PBEsol+D3 predicts that In3Al2Sb3P2 (C2/m) (remark: doubtful) has a DOS near E_F (about ±0.2 eV) of 0.346 states/eV per atom.